Calculated properties

Cu2Cr3GeS8 (R-3m) by DFT-r2SCAN -> pressure shift rate of the highest-frequency vibrational mode 6.2 cm-1/GPa, mode gamma of the highest-energy phonon 1.56, min. Grüneisen γ (modes ≥ 50 cm-1) 0.1, modulus of volume elasticity 96 GPa
InSnSb (P3m1) by PBEsol with spin–orbit coupling -> phonon energy at 50% accumulation of the 77 K electrical resistivity 6.5 meV